Y5NiAu4 (P4/mmm) was studied in r2SCAN+rVV10, where its E_f equals -0.8 eV/atom. InBa2O4 (I4/mmm) was studied in r2SCAN, where its E_f equals -2.3 eV/atom. Within MACE-MPA-0 (machine-learned potential), AcLa7 (Fm-3m) is found to have an E_f of 0.0 eV/atom. ZnSc2 (I4/mmm) was studied in LDA (remark: doubtful: it includes the strain energy of another functional's geometry), where its E_f equals -0.2 eV/atom. Within r2SCAN, AlB2P2As (C2) is found to have an E_f of -0.3 eV/atom. Within PET-MAD-S 1.6 (machine-learned potential), ordered GeS0.5Se1.5 (P-1) (remark: doubtful: it includes the strain energy of another functional's geometry) is found to have an E_f of -0.2 eV/atom. Sn2GeSi (Pm) was studied in PBEsol, where its E_f equals 0.1 eV/atom. Within PET-MAD-S 1.6 (machine-learned potential), CdHg3Te4 (Pmn21) is found to have an E_f of -0.3 eV/atom. Rb2TeBr4I2 (I4/m) was studied in r2SCAN+rVV10, where its E_f equals -1.3 eV/atom. BiPd2Ca2 (C2/c) was studied in r2SCAN, where its E_f equals -0.8 eV/atom. Within HSE06, Pd2Co5Fe (P3m1) (remark: doubtful: it includes the strain energy of another functional's geometry) is found to have an E_f of 0.0 eV/atom. Within HSE06, Ta2Sr2O7 (C2/m) is found to have an E_f of -3.1 eV/atom.